DFT results

Task: estimate the HSE06 result for BaSrCa₄SeTe₅ in C2/m, #12 (2 + 2 superlattice).
Answer: mean Sr–neighbor distance (6 nearest neighbors) 3.274 Å and mean Ba–neighbor distance (6 nearest neighbors) 3.361 Å

Task: estimate the HSE06 result for Ba₂Sr₂SeSTe₂ in Pmm2, #25 (1 + 1 superlattice).
Answer: mean Sr–neighbor distance (6 nearest neighbors) 3.313 Å